DFT results

At the HISS level, O_i near the SiO2/GaN interface, both polar faces of GaN (0.2 Å into the GaN from interface 1, the Ga face, (0001), of GaN against SiO2, bonded to 4 Ga at charge +2, bonded to 3 Ga at charge -2, Fermi level at the VBM of GaN, against O2 molecules) (remark: one site in one model; not checked against measurements) shows a formation energy (charge 0) of 0.00 eV. At the DFT-r2SCAN level, a near-interfacial V_Si center in a Si4O5N2-on-Si(001) stack (Si region, 2.1 Å from interface no. 1, 4 Si in the site's first coordination shell, εF at the Si valence band top, atoms exchanged with elemental Si) (remark: one site in one model; a nearby site is lower; a lower state of another sort isn't counted; a broken-symmetry spin state; not checked against measurements) shows a formation energy (charge 0) of 3.62 eV. At the HISS level, interstitial H near the interface of pseudomorphic Si on Si0.75Ge0.25(001) (4.1 Å into the Si from interface 1, bonded to 2 Si at charge +1, bonded to 1 Si at charge -1, Fermi level at the VBM of Si0.75Ge0.25, against H2 molecules) (remark: one site in one model; not checked against measurements) shows a formation energy (charge +1) of 0.87 eV, a formation energy (charge 0) of 1.80 eV and a formation energy (charge -1) of 2.54 eV. According to RPBE//rev-vdW-DF2, adsorbed SiH3SiHSiH3 on the Si-terminated tetragonal-phase MoSi2(112) slab with a preadsorbed (CH3)3CN coverage of 2.4 nm⁻² (A = 1.65 nm²) (remark: the same calculation in rev-vdW-DF2 missed its lab check on clean surfaces; the layer rearranges into a higher form than its reference, and a lower one may exist) has a formation energy (against SiH4(g) and H2(g)) of 0.96 eV. According to rev-vdW-DF2, CCHCHC adsorbed on the Rh(211) surface precovered with 16.9 × 10^14 O atoms/cm² (A = 1.07 nm²) (remark: this method missed its lab check on clean surfaces; the surface itself rearranges; the layer rearranges into a higher form than its reference, and a lower one may exist; an adsorbed state may be short-lived; the layer has a lower arrangement that the search missed; may include a further rebuilding of the surface; the layer is metastable) has a formation energy (against CH4(g) and H2(g)) of 5.81 eV and a change in adsorption energy from the clean surface (positive if weaker) of 2.12 eV. At the HISS level, an O vacancy near the interface of Al2SiO5 on GaN(0001) (4.0 Å into the amorphous Al2SiO5 from interface 1, the Ga face, (0001), of GaN against Al2SiO5, at a site bonded to 2 Al + 1 Si, Fermi level at the VBM of GaN, against O2 molecules) (remark: one site in one model; a nearby site is lower; a lower state of another sort isn't counted; includes a wider rearrangement of the stack; not checked against measurements) shows a formation energy (charge +1) of 3.87 eV. At the HISS level, an O vacancy near the interface of amorphous La2O3 on amorphous SiO2 (4.0 Å into the amorphous La2O3 from interface 2, at a site bonded to 4 La, Fermi level at the VBM of amorphous La2O3, against O2 molecules) (remark: one site in one model; not checked against measurements) shows a formation energy (charge 0) of 6.76 eV and a formation energy (charge -1) of 11.61 eV. According to optB88-vdW//rev-vdW-DF2, Pt(111)-adsorbed Si(CH3)2(OC(CH3)(CHC(CH3)(O))) (remark: the same calculation in rev-vdW-DF2 missed its lab check) has a formation energy (against CH4(g), H2O(g), SiH4(g) and H2(g)) of 2.40 eV.